[LAK on r2SCAN geometries] non-crystalline In–Ga–Zn oxide with [In]:[Ga]:[Zn] = 2:3:1, Ga atom (bonded to 5 O; 2.61 Å from the defect) at an O vacancy (charge +2; the missing O was bonded to 1 In, 1 Ga and 1 Zn; nearest metals Zn at 2.3 Å, In at 2.4 Å, Ga at 2.6 Å, In at 3.0 Å and In at 3.2 Å) (remark: such values missed their lab check; a learned potential made the glass; includes a lasting rearrangement of the glass): quadrupole coupling C_Q of ⁷¹Ga = -15.9 MHz
[DD-PBE0 on HSE06 geometries] 4H-silicon carbide [#186], Hg dopant on a Si site (Hg_Si), 4H polytype, charge -1, spin 1/2, on the hexagonal site of Si, about C1 symmetry, nucleus: Si with 4 C at 1.85 to 1.90 Å, 5.01 Å from the atom with the most spin: net spin on the atom (in its Voronoi cell) = 0.015 electrons
[r2SCAN on HSE06 geometries] α-quartz SiO2 [P3221], Ge on Si's site next to S on O's site, charge -1, spin 1/2, about C1 symmetry, nucleus: Si with 4 O at 1.58 to 1.63 Å, 3.22 Å from the atom with the most spin (remark: a lower, rearranged state exists; the isotropic part lacks core polarization): isotropic ²⁹Si hyperfine coupling a = -16.9 MHz, axial ²⁹Si hyperfine coupling b (A∥ = a + 2b) = -0.84 MHz
[PBE0-D3(BJ)/SMD//B3LYP-D4] Ga–P bond oxidation in Ga(OH)2(H2O)-PH2 (GaP cluster model) by aqueous Cl2, with 3 extra water molecules treated explicitly, 1 mol L⁻¹ etchant, oxidation via a multistep mechanism (remark: this method missed its lab check; rough, as its top isn't a saddle; the metal has fewer neighbors than in many solids, so may react far more easily than its film; the metal may hold too few waters; ωB97M-V's barriers on metals are below measured ones): Gibbs energy barrier at 25 °C (largest rise from the reactants or any minimum reached first) = 4.7 kJ/mol, log10 of the Eyring rate per bond in s⁻¹ (25 °C, 1 mol/L of etchant) = 12.0
[transition-state theory on HSE06-D3(BJ)//r2SCAN+rVV10] diamond(100)-(2×1) with 1 H per dimer carbon (2 per dimer), etch step (*C)2(*CH)CH + HF(g) + HF(g) → (*C)2(*CH)CF + HF(g) + H2(g) (HF replacing H, with a second HF as the proton's relay), A_cell = 1.01 nm² (remark: r2SCAN+rVV10 missed its lab check on barriers; the saddle may be that of another motion): log10 of the rate constant of crossing the barrier in s⁻¹ (from the adsorbed state, 25 °C) = -41.5, log10 of the rate constant of crossing the barrier in s⁻¹ (from the adsorbed state, 250 °C) = -18.1, log10 of the rate constant of crossing the barrier in s⁻¹ (from the adsorbed state, 600 °C) = -5.6
[B3LYP-D4/C-PCM with no outer waters] aqueous species Zr(C4H4O6)(OH)(H2O)4⁺, distorted pentagonal bipyramidal, singlet, ligand bound by 1 alcohol O and 1 carboxyl O, protonated at alcohol O and carboxyl O; ligand, in any protonation state: L-tartrate: O-H bond length of the most positive H = 0.972 Å, zero-point energy = 537.1 kJ/mol, coordination number of Zr = 7
[r2SCAN (VASP)] gallium phosphide [#216], interstitial Cu at the coherent twin boundary on (111), ortho-twin, in the +1 charge state: Bader charge of Cu (on the lowest site in the fault) = 0.3 e, shortest Cu-P distance (on the lowest site in the fault) = 2.389 Å, Bader charge of Cu (far from the fault) = 0.3 e, shortest Cu-P distance (far from the fault) = 2.393 Å
[r2SCAN+rVV10] column-ordered wurtzite AlN with dopants occupying complete c-axis columns (Mg on 25% and Hf on 25% of all cation sites), variable-cell relaxation to zero stress, Al24Mg12Hf12N48 supercell (remark: this method missed its lab check): electromechanical coupling kt² = 24.0 %
[r2SCAN+rVV10//rev-vdW-DF2] dissociation of adsorbed CH2CHCC into adsorbed CHCHCC and H on Rh(100) (remark: not checked against measurements): reaction energy (each species adsorbed separately) = -0.14 eV
[r2SCAN on HSE06 geometries] diamond cubic silicon, Se-Sn pair (Se_Si–Sn_Si), charge +1, spin 1/2, about C3v symmetry, nucleus: Sn with 3 Si at 2.52 Å and 1 Se at 2.71 Å, part of the defect, 4.15 Å from the atom with the most spin (remark: probably depends on the cell's size): net spin on the atom (in its Voronoi cell) = 0.055 electrons
[PW6B95-D3(BJ)//ωB97X-D3(BJ)] the gas-phase ligand exchange GeH(CH2CH3)3 + Zn(C2H5)2 → Ge(CH2CH3)4 + ZnH(C2H5) (remark: not checked against measurements): activation enthalpy at 298 K (from separated reactants, singlet path) = 129.3 kJ/mol
[HSE06] cubic BAs [F-43m], As on B's site next to a vacancy of B, in its lowest form at each charge (remark: not checked against measurements): transition level above valence band (0/-1) = 0.75 eV, pressure coefficient of the transition level's height above the valence band (0/-1) = -3 meV/GPa, pressure coefficient of the transition level's depth below the conduction band (0/-1) = -4 meV/GPa
[r2SCAN+rVV10 with HSE06 band edges] rhombohedral Bi2Se3 [R-3m], Re on Bi's site, with chemical potentials relative to the elements of 0 eV for Re and 0 eV for Bi (remark: not checked against measurements): formation energy with Fermi level at valence band top (charge +2) = 1.26 eV, formation energy with Fermi level at valence band top (charge +1) = 1.27 eV, formation energy with Fermi level in mid gap = 1.67 eV
[r2SCAN-D4//ωB97X-D3(BJ)] reactant complex of the gas-phase oxygen transfer Ir(EtCp)(CO) + N2O → IrO(EtCp)(CO) + N2, on the triplet surface (remark: not checked against measurements; strong spin-orbit coupling is left out): enthalpy at 298 K relative to the separated reactants = -31.6 kJ/mol
[r²SCAN] V_Si near the interface of HfO2 over SiO2 on Si0.75Ge0.25(001) biaxially strained to Si, depth 7.3 Å into Si0.75Ge0.25 from interface 4 (bottom Si0.75Ge0.25(001)/SiO2 interface), bonded to 1 Ge and 3 Si (remark: one site in one model; a nearby site is lower; a lower state of another sort isn't counted; includes a wider rearrangement of the stack; the carrier is trapped on other atoms nearby; not converged with the cell's size; the same calculation in HSE06 missed its lab check): effective correlation energy U (charge 0) = 0.25 eV
[r2SCAN+rVV10] hydroxylated rutile SnO2(110), with 4.7 terminal OH and 4.7 bridging OH per nm², reaction O-H* + Sn(hmds)2 → O-Sn(hmds)* + SiMe3(NHSiMe3) (first ligand exchange; hmds = bis(trimethylsilyl)amido), 1.29 nm² cell (remark: crowded by its periodic images; other bonds change too; sensitive to the slab's thickness): H-N distance at the transition state (a bond that the reaction forms) = 1.53 Å, Sn-O distance at the transition state (a bond that the reaction forms) = 2.08 Å, O-H distance at the transition state (a bond that the reaction breaks) = 1.10 Å, Sn-N distance at the transition state (a bond that the reaction breaks) = 2.29 Å, lower bound on the transition state's imaginary frequency = 343 cm-1
[optB88-vdW//rev-vdW-DF2] HI adsorbed on Mo(110) precovered with 3.6 PF3 per nm², 1.12 nm² cell (remark: the same calculation in rev-vdW-DF2 missed its lab check on clean surfaces): adsorption energy (negative if bound) = -1.05 eV
[r2SCAN ΔSCF] non-crystalline In–Ga–Zn oxide with [In]:[Ga]:[Zn] = 3:1:1, In atom (with a share of the trapped electrons; neighbours O at 2.11, 2.16, 2.20 and 2.21 Å; nearest metal In at 2.71 Å; 2.74 Å from the defect) at interstitial H (charge -1; as a hydroxyl; nearest metals Zn at 2.4 Å, Zn at 2.7 Å, In at 2.7 Å, In at 2.9 Å and In at 2.9 Å) (remark: not checked against measurements; a learned potential made the glass; metals trap two of the electrons, and in HSE06 such forms are almost never as stable as charge +1; includes a lasting rearrangement of the glass; without the cell's charged background, about 0.2 eV higher per unit of positive charge): core-level In 3d binding-energy shift (relative to its element's mean in the defect-free film) = -0.12 eV
[HSE06 on r2SCAN geometries] amorphous Ga-Zn mixed oxide with a molar Ga-to-Zn ratio of 1:5, O atom (bonded to 1 Ga and 2 Zn; 2.98 Å from the defect) at interstitial H (charge -1; as a hydroxyl; nearest metals Ga at 2.2 Å, Ga at 2.5 Å, Zn at 2.6 Å, Zn at 2.6 Å and Zn at 2.9 Å) (remark: such values missed their lab check; a learned potential made the glass; it may ionize in a larger cell; metals trap two of the electrons, and in HSE06 such forms are almost never as stable as charge +1): quadrupole coupling C_Q of ¹⁷O = 5.53 MHz
[r2SCAN ΔSCF on r2SCAN+rVV10 geometries] (0001)-oriented α-Al2O3 with its surface hydroxylated to 15.3 bridging OH per nm², surface O atom (bonded to H and Al, and to Ga of the adsorbate; donating 2 H bonds to O; 0.2 Å above the adsorbate-free surface's top heavy atom) beside intact adsorbed GaBr3, adsorption density 0.73 nm⁻² (remark: its lab check passed, but had no case like this): core-level O 1s binding energy (from the vacuum level of the adsorbate-free surface, calibrated to one measured line) = 536.57 eV, core-level O 1s binding-energy shift (relative to the substrate's own line) = 2.33 eV, initial-state part of the O 1s shift (relative to the substrate's own line) = 2.24 eV, final-state (screening) part of the O 1s shift (relative to the substrate's own line) = 0.09 eV
[r²SCAN] titanium dioxide [#141], cleavage on the (110) plane, anatase structure, cut between atomic planes 1.34 Å apart, with Ti and O outermost on both sides (remark: not checked against measurements): rigid work of separation (both faces together, unrelaxed) = 4.81 J/m², peak traction (in rigid separation) = 33.5 GPa, opening at the peak traction = 0.53 Å, rigid work of separation per broken bond = 1.92 eV
[harmonic transition-state theory on optB88-vdW//rev-vdW-DF2] the reaction ZnF* + H* → Zn* + HF* on Pt(111) (remark: the same calculation in rev-vdW-DF2 missed its lab check on barriers; the path's real top is probably higher; only an estimate, as no saddle converged): log10 of the forward rate constant in s⁻¹ (200 °C, per site at unit coverages) = 6.6, log10 of the forward rate constant in s⁻¹ (300 °C, per site at unit coverages) = 8.1, log10 of the forward rate constant in s⁻¹ (400 °C, per site at unit coverages) = 9.1, log10 of the backward rate constant in s⁻¹ (300 °C, per site at unit coverages) = 13.1
[r2SCAN molecular dynamics] β-phase Si3N4(0001) with NH2 at 6.0 and NH at 6.0 per nm², following replacement of 4.0 NH2 per nm² with F, one impact of a neutral 50 eV Ar atom, θ = 0° from the surface normal, impact parameter b = 1.43 Å (F, depth 0.2 Å) and 1.64 Å (H, depth 0.8 Å), T_slab = 0 K, depth = 0 at the topmost host atom, negative above (remark: one trajectory, not a mean): kinetic energy of the projectile (at 0.8 fs) = 50.03 eV, kinetic energy of the projectile (at 5 fs) = 49.90 eV, kinetic energy of the projectile (at 9.2 fs) = 48.83 eV, kinetic energy of the projectile (at 13.4 fs) = 44.39 eV, kinetic energy of the projectile (at 17.8 fs) = 35.78 eV, kinetic energy of the projectile (at 23.7 fs) = 16.15 eV
[r²SCAN] La atom occupying an Mo site in amorphous Mo2C, site average (remark: not checked against measurements; a learned potential made the glass; only 1 site gave a value; sites were chosen for an easy hop of the host's atom): binding energy to a neighbouring Mo vacancy (positive if they attract) = 1.27 eV, barrier to hop into a neighbouring Mo vacancy = 0.15 eV, activation energy of the vacancy hop relative to Mo's own (barrier difference less binding) = -1.88 eV